Computed values

We ran r2SCAN on VCo3 (Pm-3m, No. 221) and found that its mean Bader effective charge QB of V is 1.10 e and its mean Bader effective charge QB of Co is -0.37 e.
When Zn5Se4S (R3m, No. 160) is calculated with r2SCAN, the mean Bader effective charge QB of Zn is 0.86 e, the mean Bader effective charge QB of Se is -0.83 e and the mean Bader effective charge QB of S is -0.96 e.
When CaNi2GeSi (I4mm) is calculated with r2SCAN, the mean Bader effective charge QB of Ca is 1.40 e, the mean Bader effective charge QB of Ni is -0.43 e, the mean Bader effective charge QB of Ge is -0.46 e and the mean Bader effective charge QB of Si is -0.08 e.
We ran r2SCAN+rVV10 on GeAsP (P1, No. 1) and found that its mean Bader effective charge QB of Ge is 0.32 e, its mean Bader effective charge QB of As is -0.06 e and its mean Bader effective charge QB of P is -0.25 e.
We ran r2SCAN on β-Na2ThF6 and found that its mean Bader effective charge QB of Na is 0.91 e, its mean Bader effective charge QB of Th is 3.03 e and its mean Bader effective charge QB of F is -0.81 e.
When La2Mg3Zn2 (C2/m, No. 12) is calculated with r2SCAN, the mean Bader effective charge QB of La is 1.08 e, the mean Bader effective charge QB of Mg is 0.60 e and the mean Bader effective charge QB of Zn is -1.98 e.
We ran r2SCAN+rVV10 on Ba3InS4Cl (I4/mcm, No. 140) and found that its mean Bader effective charge QB of Ba is 1.51 e, its mean Bader effective charge QB of In is 1.31 e, its mean Bader effective charge QB of S is -1.25 e and its mean Bader effective charge QB of Cl is -0.83 e.
We ran r2SCAN on YbNi2Ge (P63/mmc, No. 194) and found that its mean Bader effective charge QB of Yb is 1.42 e, its mean Bader effective charge QB of Ni is -0.53 e and its mean Bader effective charge QB of Ge is -0.36 e.
When BaMo3Te3 (P63/m) is calculated with r2SCAN+rVV10, the mean Bader effective charge QB of Ba is 1.37 e, the mean Bader effective charge QB of Mo is 0.42 e and the mean Bader effective charge QB of Te is -0.87 e.
When SrMgRhCu (R3m, No. 160) is calculated with r2SCAN, the mean Bader effective charge QB of Sr is 1.34 e, the mean Bader effective charge QB of Mg is 1.43 e, the mean Bader effective charge QB of Rh is -1.90 e and the mean Bader effective charge QB of Cu is -0.86 e.
When Sr4SnSe5 (I4, No. 79) is calculated with r2SCAN+rVV10, the mean Bader effective charge QB of Sr is 1.50 e, the mean Bader effective charge QB of Sn is 0.91 e and the mean Bader effective charge QB of Se is -1.39 e.
When C4H8CdO6 (P21/c, No. 14) is calculated with r2SCAN+rVV10, the mean Bader effective charge QB of Cd is 1.41 e, the mean Bader effective charge QB of H is 0.35 e, the mean Bader effective charge QB of C is 0.84 e and the mean Bader effective charge QB of O is -1.26 e.
We ran r2SCAN on Rh2Pt9Au (P4/mmm, No. 123) and found that its mean Bader effective charge QB of Rh is 0.33 e, its mean Bader effective charge QB of Pt is -0.08 e and its mean Bader effective charge QB of Au is 0.03 e.
We ran r2SCAN+rVV10 on Ta2VTe2Se4 (P3m1, No. 156) and found that its mean Bader effective charge QB of Ta is 1.66 e, its mean Bader effective charge QB of V is 1.10 e, its mean Bader effective charge QB of Te is -0.53 e and its mean Bader effective charge QB of Se is -0.84 e.
We ran r2SCAN+rVV10 on CsKAl2Cl8 (R-3, No. 148) and found that its mean Bader effective charge QB of Cs is 0.89 e, its mean Bader effective charge QB of K is 0.88 e, its mean Bader effective charge QB of Al is 2.46 e and its mean Bader effective charge QB of Cl is -0.84 e.
When Y3PtIn3Si2 (P-62m, No. 189) is calculated with r2SCAN, the mean Bader effective charge QB of Y is 1.60 e, the mean Bader effective charge QB of Pt is -1.72 e, the mean Bader effective charge QB of In is 0.01 e and the mean Bader effective charge QB of Si is -1.56 e.
We ran r2SCAN on BaCaPdO3 (C2/m, No. 12) and found that its mean Bader effective charge QB of Ba is 1.48 e, its mean Bader effective charge QB of Ca is 1.58 e, its mean Bader effective charge QB of Pd is 0.73 e and its mean Bader effective charge QB of O is -1.26 e.
We ran r2SCAN on Y2Cu3Al5 (Ibam, No. 72) and found that its mean Bader effective charge QB of Y is 1.64 e, its mean Bader effective charge QB of Cu is -2.16 e and its mean Bader effective charge QB of Al is 0.64 e.
We ran r2SCAN on MnRuAs (Pnma, No. 62) and found that its mean Bader effective charge QB of Mn is 0.89 e, its mean Bader effective charge QB of Ru is -0.40 e and its mean Bader effective charge QB of As is -0.49 e.
When ScPd8Ga2 (C2/m, No. 12) is calculated with r2SCAN, the mean Bader effective charge QB of Sc is 1.67 e, the mean Bader effective charge QB of Pd is -0.38 e and the mean Bader effective charge QB of Ga is 0.68 e.
We ran r2SCAN on Sr2MgIn (Cmcm, No. 63) and found that its mean Bader effective charge QB of Sr is 1.21 e, its mean Bader effective charge QB of Mg is 0.45 e and its mean Bader effective charge QB of In is -2.86 e.
When LaMg2In2 (I4/mmm, No. 139) is calculated with r2SCAN, the mean Bader effective charge QB of La is 1.43 e, the mean Bader effective charge QB of Mg is 1.38 e and the mean Bader effective charge QB of In is -2.09 e.
When LiSrPuBr6 (P-31c, No. 163) is calculated with r2SCAN+U, the mean Bader effective charge QB of Li is 0.92 e, the mean Bader effective charge QB of Sr is 1.62 e, the mean Bader effective charge QB of Pu is 1.97 e and the mean Bader effective charge QB of Br is -0.75 e.
When Li7Ba2CuN4 (Imm2, No. 44) is calculated with r2SCAN, the mean Bader effective charge QB of Li is 0.85 e, the mean Bader effective charge QB of Ba is 1.25 e, the mean Bader effective charge QB of Cu is 0.15 e and the mean Bader effective charge QB of N is -2.14 e.